Simulation summary

## β-ZrF4(100) slab, ligand transfer F* + SiCl4 → Cl* + SiFCl3, which hands Cl to a top Zr atom (originally bonded to 6 F; already with 2 Cl in place of as many F), 1.54 nm² cell
transition-state theory on ωB97M-V//r2SCAN+rVV10 results
remark: r2SCAN+rVV10 missed its lab check on barriers
log10 of the rate of crossing the barrier in s⁻¹ (from the gas at 1 Torr, per free site, 150 °C): -12.0
log10 of the rate of crossing the barrier in s⁻¹ (from the gas at 1 Torr, per free site, 250 °C): -9.6
log10 of the rate of crossing the barrier in s⁻¹ (from the gas at 1 Torr, per free site, 350 °C): -7.8
log10 of the rate constant of crossing the barrier in s⁻¹ (from the adsorbed state, 150 °C): -6.9
log10 of the rate constant of crossing the barrier in s⁻¹ (from the adsorbed state, 250 °C): -3.3
log10 of the rate constant of crossing the barrier in s⁻¹ (from the adsorbed state, 350 °C): -0.8